Calculated properties

Formula, Space group, Case, Method, Remark, Result, observed
Be2ZnCdO4 (beryllium zinc cadmium oxide), Pm, -, PBEsol, -, d_min(Be–first shell) 1.571 Å; longest Be bond length in the first coordination shell 1.762 Å, -
SrB6, Pm-3m, on the lattice of LaB6, PBEsol, -, softest optical mode frequency at q = 0 (negative if unstable) 173.8 cm-1, -
ordered Sn0.25Si0.75O2, C2, -, rigid-ion Morse (force field), -, atomic volume 14.8 Å^3/atom, -
ordered Pt2Ge0.25Si0.75, Pm, -, PW91, -, calculated electronic band gap 0.00 eV, -
AuFeV2O7 (gold iron vanadium oxide), C2, "biaxial ε∥ = +1.5%, (001) plane", PBE, -, atomic volume 13.6 Å^3/atom, -
Hf2VSe6, -, "sheet, -1.2% biaxial strain in its plane", MACE-MPA-0 (machine-learned potential), -, energy difference ΔE with respect to the unstrained lattice 2.379 meV atom⁻¹; average in-plane stress (tensile positive) -0.841 N/m, -
beta-N4Si3, -, "biaxial ε∥ = -0.75%, (0001) plane", PBE, -, unit cell dimension a 7.603 Å; c-axis lattice parameter 2.935 Å; D_calc 3.171 g/cc; average nearest-neighbour interatomic distance 1.735 Å; d_min(N–first shell) 1.732 Å; longest N bond length in the first coordination shell 1.744 Å, "unstrained N4Si3 (β, P63/m): a = 7.608, c = 2.911 Å, density 3200 kg/m³"
rutile TiO2, P42/mnm, -0.75% uniaxial strain along [001], revPBE, doubtful: it includes the strain energy of another functional's geometry, energy difference ΔE with respect to the unstrained lattice 3.333 meV atom⁻¹, -